Task: estimate the PBEsol with spin-orbit coupling result for monolayer TaOF$_2$ in the NbOI$_2$ structure (after relaxation of an initially polar structure) (remark: not checked against measurements; rough, as the gap is nearly or fully closed; it has no polar well).
Answer: valence-band maximum (VBM) at S vs. vacuum above the slab -5.595 eV and energy of the conduction band bottom at the zone centre with the top-side vacuum level set to zero -5.450 eV

Task: estimate the rev-vdW-DF2 result for ZrSSe (S-Zr-Se upward) on PtSe$_2$, AbC BaC stacked heterobilayer (stacking notation starts at the bottom, capitals mark anions, common in-plane lattice imposed on the layers) (remark: not checked against measurements).
Answer: valence-band maximum (VBM) vs. vacuum above the slab -5.874 eV and conduction-band minimum (CBM) measured from the upper-surface vacuum level -5.399 eV

Task: estimate the r²SCAN+rVV10 result for an α-In$_2$Se$_3$-type single layer of AlGaSSe$_2$ whose five atomic planes run Se, Al, S, Ga, Se from the bottom up (optimized from a polar initial structure, lower metal tetrahedrally and upper metal octahedrally coordinated) (remark: not checked against measurements; the polar form has no barrier to reversal; another form is lower than the polar one).
Answer: energy of the valence band top at the Gamma point measured from the vacuum level above -6.580 eV and E$_C$(M) − E$_{vac}$,top -4.880 eV

Q: What does r²SCAN+rVV10 give for a bilayer of GaSe-type Ga2SSe (Se-Ga-Ga-S from the bottom) on HfS2 in AbC AccA stacking (stacking notation starts at the bottom, capitals mark anions, common in-plane lattice imposed on the layers) (remark: not checked against measurements)?
A: The highest valence-band energy minus the top-side vacuum energy, at 0.21 of the way from the Γ point to the K point is -6.309 eV, the projected weight of the highest-energy valence band state on layer 1 from the bottom is 10 %, the projected weight of the highest-energy valence band state on layer 2 from the bottom is 90 %, the E$_C$(M) − E$_{vac}$,top is -5.273 eV, the share of the CBM partial charge density in layer 1 from the bottom is 100 % and the share of the CBM partial charge density in layer 2 from the bottom is 0.00 %.

Task: estimate the HSE06 on r²SCAN+rVV10 geometries result for a bilayer of GaSe-type Ga2SSe (Se-Ga-Ga-S from the bottom) on GaSe in AbbA BaaB stacking (stacking notation starts at the bottom, capitals mark anions, common in-plane lattice imposed on the layers) (remark: not checked against measurements).
Answer: highest valence-band energy minus the top-side vacuum energy, at 0.17 of the way from the Γ point to the K point -6.283 eV, projected weight of the highest-energy valence band state on layer 1 from the bottom 49 %, projected weight of the highest-energy valence band state on layer 2 from the bottom 51 %, energy of the conduction band bottom at the zone centre with the top-side vacuum level set to zero -3.699 eV, share of the CBM partial charge density in layer 1 from the bottom 21 % and share of the CBM partial charge density in layer 2 from the bottom 79 %

Task: estimate the rev-vdW-DF2 with spin-orbit coupling result for an antiparallel bilayer of GaSe-type AlS on GaS in AbbA CbbC stacking (sites lettered from the bottom, anions in capitals, strained to a common lattice) (remark: not checked against measurements).
Answer: highest valence-band energy minus the top-side vacuum energy, at 0.20 of the way from the Γ point to the K point -6.147 eV, projected weight of the highest-energy valence band state on layer 1 from the bottom 57 %, projected weight of the highest-energy valence band state on layer 2 from the bottom 43 %, E$_C$(M) − E$_{vac}$,top -4.333 eV, share of the CBM partial charge density in layer 1 from the bottom 10 % and share of the CBM partial charge density in layer 2 from the bottom 90 %

Q: What does PBEsol with spin-orbit coupling give for an α-In2Se3-type monolayer of In2SeTe2 (Se-In-Te-In-Te from the bottom) (relaxed from a polar start, fourfold metal below and sixfold above) (remark: not checked against measurements; rough, as the gap is nearly or fully closed; another form is lower than the polar one)?
A: The valence-band maximum (VBM) aligned to the vacuum above the slab (at a fraction 0.14 of the Γ→M line) is -5.216 eV and the vacuum-aligned CBM at fractional position 0.08 along Γ→K (top-side vacuum reference) is -5.153 eV.

Task: estimate the HSE06 on r²SCAN+rVV10 geometries result for a bilayer of GaSe-type GaInS2 (S-Ga-In-S from the bottom) on GaSe in AbbA CaaC stacking (stacking notation starts at the bottom, capitals mark anions, common in-plane lattice imposed on the layers) (remark: not checked against measurements).
Answer: highest valence-band energy minus the top-side vacuum energy, at 0.14 of the way from the Γ point to the K point -6.566 eV, projected weight of the highest-energy valence band state on layer 1 from the bottom 72 %, projected weight of the highest-energy valence band state on layer 2 from the bottom 28 %, energy of the conduction band bottom at the zone centre with the top-side vacuum level set to zero -4.305 eV, share of the CBM partial charge density in layer 1 from the bottom 10 % and share of the CBM partial charge density in layer 2 from the bottom 90 %

Task: estimate the rev-vdW-DF2 with spin-orbit coupling result for the PtSe$_2$ monolayer supported on a polar α-In$_2$Se$_3$-like Al$_2$Se$_3$ monolayer (1×1-on-1×1 heterostructure, misfit strain in the polar layer, its tetrahedral side in contact, its dipole directed toward PtSe$_2$) (remark: not checked against measurements).
Answer: energy of the valence band top at the Gamma point measured from the vacuum level above -4.857 eV, projected weight of the highest-energy valence band state on layer 1 from the bottom 100 %, projected weight of the highest-energy valence band state on layer 2 from the bottom 0.00 %, conduction band minimum (CBM) relative to the top-side vacuum level, at 0.44 of the way from Γ to M -4.522 eV, share of the CBM partial charge density in layer 1 from the bottom 3 % and share of the CBM partial charge density in layer 2 from the bottom 97 %

Q: What does DFT (LDA) give for a bilayer of MoSiGeN4 (N-Ge-N-Mo-N-Si-N from the bottom) on MoSi2N4 in AbBcBbA CbBaBbC stacking (stacking notation starts at the bottom, capitals mark anions, common in-plane lattice imposed on the layers) (remark: not checked against measurements)?
A: The valence-band maximum (VBM) vs. vacuum above the slab is -4.921 eV and the conduction-band minimum (CBM) measured from the upper-surface vacuum level is -3.921 eV.

Q: What does r²SCAN+rVV10 give for the SnS$_2$ monolayer supported on a polar α-In$_2$Se$_3$-like Al$_2$Se$_3$ monolayer (1×1 on 1×1 unit cells, mismatch taken up by the polar layer, its dipole directed away from SnS$_2$, which is on the side with sixfold coordination) (remark: not checked against measurements)?
A: The valence-band maximum (VBM) aligned to the vacuum above the slab (at a fraction 0.17 of the Γ→M line) is -6.679 eV, the projected weight of the highest-energy valence band state on layer 1 from the bottom is 100 %, the projected weight of the highest-energy valence band state on layer 2 from the bottom is 0.00 %, the E$_C$(M) − E$_{vac}$,top is -5.178 eV, the share of the CBM partial charge density in layer 1 from the bottom is 5 % and the share of the CBM partial charge density in layer 2 from the bottom is 95 %.

Task: estimate the HSE06 on r²SCAN+rVV10 geometries result for a bilayer of HfSSe (Se-Hf-S from the bottom) on GaSe in AbbA BaC stacking (sites lettered from the bottom, anions in capitals, strained to a common lattice) (remark: not checked against measurements).
Answer: highest valence-band energy minus the top-side vacuum energy, at 0.17 of the way from the Γ point to the K point -6.173 eV, projected weight of the highest-energy valence band state on layer 1 from the bottom 86 %, projected weight of the highest-energy valence band state on layer 2 from the bottom 14 %, E$_C$(M) − E$_{vac}$,top -4.755 eV, share of the CBM partial charge density in layer 1 from the bottom 0.00 % and share of the CBM partial charge density in layer 2 from the bottom 100 %

Q: What does r²SCAN+rVV10 give for a parallel bilayer of GaSe-type InS on SnSe$_2$ in AbC BccB stacking (stacking notation starts at the bottom, capitals mark anions, common in-plane lattice imposed on the layers) (remark: not checked against measurements)?
A: The valence-band maximum (VBM) aligned to the vacuum above the slab (at a fraction 0.25 of the Γ→M line) is -6.398 eV, the projected weight of the highest-energy valence band state on layer 1 from the bottom is 100 %, the projected weight of the highest-energy valence band state on layer 2 from the bottom is 0.00 %, the E$_C$(M) − E$_{vac}$,top is -5.295 eV, the share of the CBM partial charge density in layer 1 from the bottom is 98 % and the share of the CBM partial charge density in layer 2 from the bottom is 2 %.

Task: estimate the rev-vdW-DF2 with spin-orbit coupling result for monolayer GaS on a polar monolayer of CuGaP2Se6 (√3×√3 on 1×1 cells, rotated by 30°, the polar layer strained to fit, the polar layer's dipole towards GaS, which lies on its side with the Cu) (remark: not checked against measurements).
Answer: VBM vs. top-side vacuum level at Γ (supercell, folded BZ) -5.378 eV, projected weight of the highest-energy valence band state on layer 1 from the bottom 100 %, projected weight of the highest-energy valence band state on layer 2 from the bottom 0.00 %, conduction-band minimum (CBM) at Γ in the folded zone, measured from the upper vacuum level -4.559 eV, share of the CBM partial charge density in layer 1 from the bottom 86 % and share of the CBM partial charge density in layer 2 from the bottom 14 %

Task: estimate the optB86b-vdW result for a bilayer van der Waals heterostructure of MgCl$_2$ on ZrS$_2$ in the antiparallel AbC AcB configuration (stacking notation starts at the bottom, capitals mark anions, common in-plane lattice imposed on the layers) (remark: not checked against measurements).
Answer: valence-band maximum (VBM) vs. vacuum above the slab -6.452 eV and conduction-band minimum (CBM) measured from the upper-surface vacuum level -5.375 eV

Task: estimate the r²SCAN+rVV10 result for the In$_2$S$_3$/In$_2$S$_3$ bilayer with α-In$_2$Se$_3$-type layers, sixfold sides facing each other and stacking sequence AbBcA BaCcB (ε$_{xx}$ = ε$_{yy}$ = +4%, atomic planes listed from the bottom, A/B/C for anions and a/b/c for cations) (remark: not checked against measurements).
Answer: highest valence-band energy minus the top-side vacuum energy, at 0.44 of the way from the Γ point to the K point -5.593 eV, projected weight of the highest-energy valence band state on layer 1 from the bottom 49 %, projected weight of the highest-energy valence band state on layer 2 from the bottom 51 %, energy of the conduction band bottom at the zone centre with the top-side vacuum level set to zero -4.698 eV, share of the CBM partial charge density in layer 1 from the bottom 57 % and share of the CBM partial charge density in layer 2 from the bottom 43 %